Calculated properties

r2SCAN gives Pd6SiP (Amm2) a density of 10.03 g/cc, a formation energy ΔE_cp relative to the most competing phases of 31 meV per atom, a cohesive energy of 4.61 eV per atom and a DOS at E_F of 0.33 per eV per atom.

r2SCAN gives CaMgPd (Pnma) a total solar absorptance of a smooth, flat surface of 30 %, a plasmonic quality factor −ε_1/ε_2 at 633 nm of 1.24, a reflectance R at λ = 633 nm of 74 %, a light transmittance τ_v of a layer of thickness 10 nm under daylight illumination of 40 %, a reflectivity difference ΔR between polarisations at λ = 633 nm of 3 points and an average interband ε_2 from 800 to 2500 nm of 38.4.

an optimally tuned hybrid with spin-orbit coupling gives Hg3Ge3Si5O17 (P1) a calculated band-gap energy of 4.73 eV.

r2SCAN gives MgRh2Zn (Fm-3m) a density of 8.80 g/cc, a formation energy ΔE_cp relative to the most competing phases of 7 meV per atom, a cohesive energy of 3.97 eV per atom and a DOS at E_F of 0.48 per eV per atom.